Simulation summary

formula	space group	system	method	remark	result
ordered GaP<sub>0.6</sub>As<sub>0.4</sub>	C2, #5	-	r2SCAN+rVV10	doubtful: it includes the strain energy of another functional's geometry	ΔE<sub>f</sub> -0.5 eV per atom
TiZr<sub>3</sub>C	Pm-3m, #221	-	DFT (PBEsol)	-	polarization-averaged intraband plasma energy 3.705 eV; product of resistivity and electron mean free path, averaged over directions 10.69 10⁻¹⁶ Ω m²; Poisson's ratio ν<sub>H</sub> in the Hill approximation 0.284; speed of sound (longitudinal, polycrystalline) 6.212 km/s; transverse wave speed c<sub>T</sub> in a polycrystalline solid 3.411 km/s; Debye temperature Θ<sub>D</sub> from the average sound velocity 428.6 K
Ni<sub>10</sub>MoV	P-1, #2	-	MACE-MPA-0 (machine-learned potential)	-	K<sub>0</sub> 211 GPa
CaIn$_2$GaAl	I$\bar{4}$m2	-	PET-OMAD-S (machine-learned potential)	without LO-TO splitting	highest optical phonon frequency at Γ 228 cm^-1
Cu<sub>2</sub>AgPTe<sub>4</sub>	I-42m, #121	-	PET-MAD-S 1.6 (machine-learned potential)	without LO-TO splitting	highest optical phonon frequency at Γ 299 cm^-1
P<sub>2</sub>Te<sub>3</sub>	C2/m, #12	-	PET-MAD-S 1.6+D3(BJ) (machine-learned potential)	-	ΔE<sub>f</sub> 0.1 eV per atom
Al<sub>2</sub>IrNb	P4/mmm, #123	-	HSE06 hybrid DFT	doubtful: it includes the strain energy of another functional's geometry	ΔE<sub>f</sub> -0.8 eV per atom
BiSrKBr<sub>6</sub>	P312, #149	-	CAM-B3LYP	-	K<sub>0</sub> 11 GPa
TaLaMg<sub>2</sub>O<sub>6</sub>	R-3, #148	-	DFT (PBEsol)	-	static relative permittivity 39
Sn<sub>2</sub>SiSe<sub>6</sub>	R-3, #148	-	r2SCAN+D3(BJ)	-	volume 25 Å³/atom
HgP<sub>2</sub>	P6<sub>3</sub>/mmc, #194	under 4 GPa pressure	r2SCAN+D3(BJ)	-	volume 20 Å³/atom
Ga2AlP2As	I-4m2	-2.25% biaxial strain in the (001) plane, other dimensions held	r2SCAN meta-GGA	-	mean distance to the closest neighbouring atom 2.349 Å; minimum distance from Ga to its nearest neighbors 2.340 Å; longest Ga bond length in the first coordination shell 2.395 Å
ZrTi2N	Cmmm	-	r2SCAN meta-GGA	-	calculated density 5.510 g/cm^3; mean distance to the closest neighbouring atom 2.119 Å; lattice parameter along the a axis 4.664 Å; b 8.492 Å; lattice constant c 3.058 Å; mean N-site bond distance (CN = 6) 2.143 Å
CuAg<sub>2</sub>SbTe<sub>4</sub>	I-42m, #121	-	r2SCAN meta-GGA	-	volume 31 Å³/atom
KGeP	P3m1	-	GW (G0W0@HSE06)	-	calculated energy band gap 1.8 eV
MgV2S6	C2/m	-	r2SCAN meta-GGA	doubtful	relative permittivity ε<sub>r</sub> (electronic contribution, averaged over directions) 9.060; isotropically averaged refractive index n(λ → ∞) 3.010